| Compound | Case | Theory | Remark | Result |
|---|---|---|---|---|
| free-standing HfO₂ slab (parent phase: monoclinic P21/c, orientation: (1̄11), cation layers: 6) | clean surfaces, 2 Y substituting for Hf and 1 O vacancy per 44 Å² cell, dopants in the subsurface (second) cation layer | r2SCAN+rVV10 | not checked against measurements; includes a move of the O vacancy to the surface; the k-mesh can miss a band edge | ionisation energy I for the face near the dopant sites 6.00 eV; ionisation energy of the far face 6.84 eV; dopant-side electron affinity 1.97 eV; EA (far face) 2.81 eV; computed band-gap energy (counting any surface states) 4.0 eV |
| a free-standing (001) film of 6 cation layers cut from monoclinic (P21/c) Hf0.5Zr0.5O2 | Hf and Zr in alternate planes, 2×1 cell, bare, doped with 1 Ti for Hf per 53 Å² cell, dopants in the second cation layer at the face with the lower vacuum level before doping | one-shot HSE06 on r2SCAN+rVV10 orbitals and geometries | not checked against measurements; the k-mesh can miss a band edge | ionization potential, face with the higher vacuum level before doping 8.60 eV; ionization energy of the face with the lower pre-doping vacuum level 8.12 eV; EA at the face with the higher vacuum level prior to doping 3.63 eV; χ, face with the lower vacuum level pre-doping 3.15 eV; computed band-gap energy (counting any surface states) 5.0 eV |
| freestanding (111)-oriented ZrO₂ thin film 6 cation layers thick, cut from the ferroelectric orthorhombic Pca2_1 phase | P along c, +P face capped with 1 OH⁻ and −P face with 1 H⁺, 2 La substituting Zr plus 1 O vacancy per 46 Å² cell, dopants at the film center | r2SCAN+rVV10 | not checked against measurements; the doped film is only metastable; sensitive to the arrangement of H; the k-mesh can miss a band edge | ionisation energy EI on the P+ side 6.53 eV; ionization potential of the negatively polarized surface 5.78 eV; χ (P⁺ surface) 2.90 eV; electron affinity of the negative polar surface 2.15 eV; computed band-gap energy (counting any surface states) 3.6 eV |
| a free-standing (101) film of 6 cation layers cut from tetragonal (P42/nmc) ZrO2 | indexed on a 3.6 × 3.6 × 5.2 Å cell, bare, doped with 1 Nb for Zr and 1 N for O per 45 Å² cell, dopants in the outermost cation layer | r2SCAN+rVV10 | not checked against measurements; the k-mesh can miss a band edge | ionisation energy I for the face near the dopant sites 6.81 eV; ionisation energy of the far face 6.92 eV; dopant-side electron affinity 2.82 eV; EA (far face) 2.93 eV; computed band-gap energy (counting any surface states) 4.0 eV |
| freestanding (110)-oriented HfO₂ thin film 8 cation layers thick, cut from the ferroelectric orthorhombic Pca2_1 phase | 36 Å² surface cell with 1 O chemisorbed on each side in a peroxide configuration, polar along [001] | r2SCAN+rVV10 | the same calculation in HSE06 missed its lab check; the k-mesh can miss a band edge | mean bulk-based ionization potential (IP) of the top and bottom surfaces 7.44 eV |
| isolated slab of 6 cation layers cleaved from bulk rutile TiO₂ (P42/mnm) along the (101) plane | 2×1 surface cell, 50 Å², top and bottom faces each with 1 substitutions of 2 Cl for one O | one-shot HSE06 on r2SCAN+rVV10 orbitals and geometries | this method missed its lab check; the k-mesh can miss a band edge | mean bulk-based ionization potential (IP) of the top and bottom surfaces 8.79 eV |
| free-standing ZrO₂ slab (parent phase: tetragonal P42/nmc, orientation: (110), cation layers: 6) | indexed with a = 3.6 Å, b = 3.6 Å, c = 5.2 Å, coverage of 1 HCl per 26 Å² on each surface | HSE06 on r2SCAN+rVV10 geometries | this method missed its lab check; it may have no barrier to the lower form; sensitive to the arrangement of H; only metastable; the k-mesh can miss a band edge | IE from the bulk valence band edge (higher-E_vac face) 8.64 eV; ionisation potential from the bulk valence band maximum at the lower-vacuum-level face 8.50 eV |
| free-standing HfO₂ slab (parent phase: monoclinic P21/c, orientation: (111), cation layers: 6) | clean, 1 La-for-Hf substitution and 1 H interstitial per surface cell of 49 Å², dopants in the outermost cation layer | r2SCAN+rVV10 | not checked against measurements; the k-mesh can miss a band edge | ionisation energy I for the face near the dopant sites 6.19 eV; ionisation energy of the far face 7.18 eV; dopant-side electron affinity 1.66 eV; EA (far face) 2.65 eV; computed band-gap energy (counting any surface states) 4.5 eV |
| freestanding (001)-oriented ZrO₂ thin film 6 cation layers thick, cut from the ferroelectric orthorhombic Pca2_1 phase | polar axis along c, 1×2 supercell (53 Å²) with 2 OH⁻ adsorbed on the positive surface and 2 H⁺ on the negative surface, 2 Sm substituting for Zr and 1 oxygen vacancy, dopants in the outermost cation layer of the positive polar surface | r2SCAN+rVV10 | not checked against measurements; includes a lasting rearrangement of the host; sensitive to the arrangement of H; the k-mesh can miss a band edge; 4f levels left out | ionisation energy EI on the P+ side 6.28 eV; ionization potential of the negatively polarized surface 5.58 eV; χ (P⁺ surface) 2.40 eV; electron affinity of the negative polar surface 1.70 eV; computed band-gap energy (counting any surface states) 3.9 eV |